NbMo₅ (C2/m) / r²SCAN / length of lattice vector a: 7.770 Å / length of lattice vector b: 4.489 Å / c-axis lattice parameter: 5.493 Å / D_calc: 9.927 g cm⁻³ / mean distance to the closest neighbouring atom: 2.735 Å / average distance d_avg from Nb to the 8 nearest atoms: 2.752 Å
stannite Cu₂CdSnTe₄, Mn at the Cd position (Mn(Cd)), 1 out of 4 / HSE06 (remark: doubtful) / calculated largest energy gap near the Fermi level: 0.616 eV
MoTlOI₄ (C2), ultrathin sheet, 3L / HISS (remark: not the ground state) / net magnetization: 0.1 μB per atom
PdCrO₄(110) surface (I4₁md), thickness t = 6.7 Å / HSE06 / maximum spin magnetic moment on a single atom: 1.751 Bohr magnetons
Cd4SnSe5 (I4/mmm), (100) surface, 8.1 Å film / HSE06 (remark: doubtful: this k-mesh is coarse for a metal) / electron affinity: 3.9 eV
HgTl₄S₂(100) surface (P-1), thickness t = 15.5 Å / PET-MAD-S 1.6+D3(BJ) (machine-learned potential) / surface energy per unit area: 0.3 J/m2
Zr₈OsRu (P-1) / PBEsol / cell volume per atom: 20 Å3/atom
Ru2RhCoAl4 (R3m) / r²SCAN (remark: doubtful: it includes the strain energy of another functional's geometry) / heat of formation: -0.8 eV per atom
Ti₃Mo₁₃ (Amm2), neutral vacant Mo site (Va(Mo)) (site 4 of 7), 32-atom cell, Ti-rich growth conditions / PBEsol / defect formation energy: 3.8 eV
Al6P5As (C222), Hg substituting for Al (next to 1 As and 3 P), 1 in 24 / mBEEF (remark: doubtful: it includes the strain energy of another functional's geometry) / substitution energy: 2.9 eV
ZnInSn(110) surface (F-43m), thickness t = 13.9 Å / MACE-MPA-0 (machine-learned potential) / surface energy per unit area: 0.4 J/m2
TaW3S5Se3 (P3m1), neutral W vacancy (site 3 of 3), 36-atom cell / vdW-DF-cx / mean density of states in a window of roughly ±0.4 eV centred on E_F: 0.357 states/eV per atom